Calculated properties

| formula | symmetry | system | functional | remark | result |
|---|---|---|---|---|---|
| Cu4Sb | I4/m | - | r2SCAN | - | calculated electronic band gap 0.00 eV |
| Mg2Hg2Zn3Te7 | R3m | - | PBEsol0+SOC | - | calculated electronic band gap 1.58 eV |
| LiMgTlF4 | I4mm | - | PBEsol | - | average electron effective mass 0.57 m_0 |
| GaAl₃As₂PSb | Pm | -1% isotropic strain within the (001) plane | PET-OMAD-S (machine-learned potential) | without LO-TO splitting | top zone-centre optical mode 401 cm⁻¹ |
| ε-Ag₃Sn | - | +1% isotropic strain within the (001) plane | LAK | - | near-Fermi-level density of states (DOS, window half-width ≈ 0.2 eV) 0.237 states/eV per atom |
| Ti₂SnPtSe₈ | P2/m | - | r²SCAN+D3(BJ) | - | volume 23.0 A^3/atom |
| AlHf₄N₄ | I4/m | at a pressure of 8 GPa | MACE-MPA-0 (machine-learned potential) | without LO-TO splitting | top zone-centre optical mode 491 cm⁻¹ |
| cinnabar HgTe | - | shear strain of +3.6% between the [11-20] and [0001] directions | PBEsol+D3(BJ) | - | energy relative to the unstrained structure 2.821 meV per atom; shear stress component 0.895 GPa |